Computed values

compound; case; theory; remark; result
amorphous In-Ga oxide (In:Ga = 1:5); "In atom (neighbours O at 2.04, 2.06, 2.10, 2.18 and 2.30 Å; nearest metal Ga at 3.25 Å; 5.19 Å from the defect) at an O vacancy (charge +1; the missing O was bonded to 1 In and 2 Ga; nearest metals Ga at 1.5 Å, Ga at 2.0 Å, In at 2.5 Å, Ga at 3.3 Å and Ga at 3.6 Å)"; r2SCAN; "a learned potential made the glass; this form is never the stable one in HSE06"; "s contribution to the local spin moment in the PAW sphere 0.005 electrons; p component of the local spin magnetization in the PAW sphere 0.002 electrons; d contribution to the atomic spin moment inside the PAW sphere 0.000 electrons"
Si(111) covered by 1 ML F (one per top Si atom); etch step (*Si)3Si• + IF5(g) → (*Si)3SiF + IF4(g) (the dangling bond taking F from IF5), simulation cell with a 1.15 nm² cross-section parallel to the surface; rev-vdW-DF2//r2SCAN+rVV10; "r2SCAN+rVV10 missed its lab check on barriers; semilocal DFT tends to lower or remove radicals' barriers"; "activation energy from the adsorbed state -0.02 eV; transition-state energy vs. reactants at infinite separation -0.34 eV; barrier for the reverse step, starting from the adsorbed products 1.37 eV; effective barrier including desorption, defined as the largest rise from any state to a later state 0.00 eV"
the intermediate in the aqueous cleavage of the Si-O bond of SiH(OSiH3)2-OSiH3 (a cluster model of hydrogen silsesquioxane) by water (helped by H3PO4); "3 further explicit waters, etchant at 1 mol/L, associative path; at this point: adduct"; B3LYP-D4/C-PCM; -; distance between the central Si and the leaving O 1.671 Å
a free-standing (111) film of 5 cation layers cut from polar orthorhombic (Pca21) ZrO2; polar axis c, with 1 × (O added as a peroxide) on each face per 46 Å² cell; one-shot HSE06 on r2SCAN+rVV10 orbitals and geometries; "not checked against measurements; it may have no barrier to the lower form; only metastable; the k-mesh can miss a band edge"; "bulk-based EA of the positively polarized surface 1.68 eV; depth of the bulk conduction band minimum below the vacuum level of the negative polar face 3.54 eV"
gas-phase dissociative ionization e⁻ + 1-C6H12 → CH3CH2CHCH2CHCH2 + H⁺ + 2 e⁻; parent molecule: 1-hexene; ωB97M-V//ωB97X-D3(BJ); -; thermochemical threshold Eth(0 K) 17.65 eV
4-layer WSe2 slab with stacking order AbA BcB CaC AbA; site letters run upward through the stack, cations lowercase and anions uppercase; r2SCAN+rVV10; not checked against measurements; "change in average atomic-site electrostatic potential from layer 1 to layer 2 (numbered from the bottom up) -39.8 mV; interlayer electron transfer from layer 1 up to layer 2 1.33 ×10¹² cm⁻²; change in average atomic-site electrostatic potential from layer 2 to layer 3 (numbered from the bottom up) -48.2 mV; interlayer electron transfer from layer 2 up to layer 3 1.43 ×10¹² cm⁻²; change in average atomic-site electrostatic potential from layer 3 to layer 4 (numbered from the bottom up) -54.2 mV; interlayer electron transfer from layer 3 up to layer 4 1.47 ×10¹² cm⁻²"
the Si adatom on Os/Si-terminated CsCl-type OsSi(110); ideal cut; r2SCAN; "not checked against measurements; this ideal face wouldn't be stable in equilibrium; uses lower magnetic states in which it wasn't relaxed"; "Vineyard prefactor for hopping across [001] 0.57 THz; modulus of the imaginary normal-mode frequency at the saddle-point configuration, across [001] 2.7 THz"
amorphous In-Ga-Zn oxide (In:Ga:Zn = 1:2:1); "O atom (bonded to 1 In, 2 Ga and 1 Zn; 3.02 Å from the defect) at interstitial H (charge -1; as a hydroxyl; nearest metals Zn at 2.4 Å, Ga at 2.5 Å, Zn at 2.6 Å, Ga at 2.7 Å and Zn at 2.7 Å)"; HSE06 on r2SCAN geometries; "such values missed their lab check; a learned potential made the glass; it may ionize in a larger cell; metals trap two of the electrons, and in HSE06 such forms are almost never as stable as charge +1"; ¹⁷O C_Q -0.50 MHz
CNH2(ads) on Al3Ta(110) with Al termination; -; RPBE//rev-vdW-DF2; the same calculation in rev-vdW-DF2 missed its lab check; formation energy w.r.t. CH4(g) + NH3(g) + H2(g) 2.75 eV
N interstitial impurity inside a free-standing trigonal-prismatic (2H) WS2 monolayer; -; r2SCAN+rVV10 + SOC; "the same atoms are lower as another defect; such values missed their lab check"; "charge-state transition level (+/0) referenced to the VBM -0.30 eV; charge-state transition level (+/0) under the CBM 2.01 eV; (+1/0) transition level referenced to vacuum -6.03 eV; charge-state transition level (0/-) referenced to the VBM 1.39 eV; charge-state transition level (0/-) under the CBM 0.32 eV; (0/-1) transition level referenced to vacuum -4.34 eV"
clean tungsten (110) surface; "HfI4 adsorbed on a full inhibitor layer of butanal (bound by butanal → C4H7O* + ½ H2; 4.0 per nm²), surface cell area 1.48 nm², p = 10 Pa"; transition-state theory on optB88-vdW//r2SCAN+rVV10; "not checked against measurements; with estimated vibrations"; common logarithm of the fraction of sites occupied by the intact molecule at equilibrium at 250 °C, disregarding reactions -9.9
gaseous InCl2(NEtMe); name: dichloro(ethylmethylamido)indium; binary-encounter-Bethe (BEB) theory on Hartree-Fock orbitals with an ωB97M-V threshold; not checked against measurements; "peak total electron-impact ionisation cross-section 19.7 Å²; peak position of the electron-impact ionization cross section 76 eV"